Crystal	System	Theory	Surface energy γ [J/m2]
(001)-oriented orthorhombic SnAg3 surface	10.5-Å-thick slab	PBE	0.5